DFT results

With r²SCAN + T-matrix and Boltzmann transport, we obtain for La incorporated on the Si sublattice in 3C-SiC [F-43m] (neutral, 1 unpaired electron) (remark: this method missed its lab check; leaves out scattering by the defect's spin or reorientation; may not be converged in the phonon mesh) a lattice thermal conductivity (LTC) with 1 × 10^17 defects/cm^3 at T = 300 K of 500 W m⁻¹ K⁻¹, a κL at 300 K with 1 × 10¹⁸ defects/cm³ of 473 W m⁻¹ K⁻¹, a lattice thermal conductivity (LTC) with 1 × 10^19 defects/cm^3 at T = 300 K of 357 W m⁻¹ K⁻¹ and a lattice thermal conductivity (LTC) with 1 × 10^20 defects/cm^3 at T = 300 K of 153 W m⁻¹ K⁻¹.